Simulation summary

## Co3SbSn2 (No. 123)
HSE06 results
calculated bandgap: 0.0 eV